| Formula | Symmetry | Functional | Atomic volume [Å^3/atom] |
|---|---|---|---|
| Hg2Mg2STe2Se | Amm2 | vdW-DF-cx | 30.3 |